## CdSiN<sub>2</sub>(010) slab (space group Pna2<sub>1</sub>, orthorhombic), 10.0 Å thick layer
HSE06 hybrid DFT results
calculated energy band gap: 2.61 eV

## ScIrCoIn (space group F-43m, cubic)
HSE06 hybrid DFT results
calculated energy band gap: 0.00 eV

## WCrB(100) slab (space group Immm, orthorhombic), 9.1 Å thick layer
r2SCAN meta-GGA results
calculated energy band gap: 0.00 eV

## AuZn4Ga (space group P4/mmm), (110) surface, 9.7 Å film
mTASK results
calculated energy band gap: 0.00 eV